intermediate in the aqueous cleavage of the Si-O bond of SiH(CH3)2-OSiH3 (a cluster model of a silylated oxide or low-k film) by HF2⁻, 3 further explicit waters, etchant at 1 mol/L, associative path; at this point: adduct | ωB97M-V/SMD//B3LYP-D4 | Si–O(leaving group) Wiberg bond index 0.35 | partial charge on the central Si from IAO population analysis 1.40 e | IAO charge on the leaving O -0.94 e | WBI of the newly formed Si–F bond 0.42
second transition state in the aqueous cleavage of the Si-O bond of Si(CH3)2(OH)-OSi(OH)3 (a cluster model of a low-k organosilicate) by two HF, 3 further explicit waters, etchant at 1 mol/L, its parts already together, associative path; at this point: Si-O breaks and 2 H transfers | ωB97M-V/SMD//B3LYP-D4 | Si–O(leaving group) Wiberg bond index 0.36 | partial charge on the central Si from IAO population analysis 1.72 e | IAO charge on the leaving O -0.94 e
third TS in the Si-O bond-breaking reaction between H2F3⁻(aq) and the SiO2 model cluster Si(OSiH3)(OH)F-OSiH3, 3 further explicit waters, etchant at 1 mol/L, associative path; at this point: Si-O breaks | ωB97M-V/SMD//B3LYP-D4 | Si–O(leaving group) Wiberg bond index 0.21 | partial charge on the central Si from IAO population analysis 2.00 e | IAO charge on the leaving O -0.88 e
first intermediate in the aqueous cleavage of the Si-O bond of Si(OSi(OH)3)(OH)2-OSi(OH)3 (a cluster model of SiO2) by HF2⁻, 3 further explicit waters, etchant at 1 mol/L, associative path; at this point: adduct | ωB97M-V/SMD//B3LYP-D4 | Si–O(leaving group) Wiberg bond index 0.67
second transition state in Si-O bond breaking of SiF3-OSi(OH)3 (a SiO2 cluster) by H3O⁺-driven acid hydrolysis in water, 2 further explicit waters, etchant at 1 mol/L, associative path; at this point: Si-O forms | ωB97M-V/SMD//B3LYP-D4 | Si–O(leaving group) Wiberg bond index 0.66 | partial charge on the central Si from IAO population analysis 2.03 e | IAO charge on the leaving O -1.03 e | Si-O Wiberg bond order (forming bond) 0.10
first transition state in the aqueous cleavage of the Si-O bond of SiF3-OSn(OH)3 (a cluster model of a silicate of Sn) by HF2⁻, 3 further explicit waters, etchant at 1 mol/L, associative path; at this point: Si-F forms and 2 H transfers | ωB97M-V/SMD//B3LYP-D4 | Si–O(leaving group) Wiberg bond index 0.89 | partial charge on the central Si from IAO population analysis 2.05 e | IAO charge on the leaving O -1.05 e | Si-F Wiberg bond order (forming bond) 0.16
first transition state in the aqueous cleavage of the Si-O bond of Si(OH)3-OC2H5 (a cluster model of deposited SiO2) by water (helped by H3PO4), 3 further explicit waters, etchant at 1 mol/L, associative path; at this point: Si-O forms and H transfer | ωB97M-V/SMD//B3LYP-D4 | Si–O(leaving group) Wiberg bond index 0.52 | partial charge on the central Si from IAO population analysis 1.88 e | IAO charge on the leaving O -0.66 e | Si-O Wiberg bond order (forming bond) 0.32
intermediate in the aqueous cleavage of the Si-O bond of Si(OH)3-OTi(OH)3 (a cluster model of a silicate of Ti) by water (helped by H3PO4), 3 further explicit waters, etchant at 1 mol/L, associative path; at this point: adduct | ωB97M-V/SMD//B3LYP-D4 | Si–O(leaving group) Wiberg bond index 0.53 | partial charge on the central Si from IAO population analysis 1.86 e | IAO charge on the leaving O -0.77 e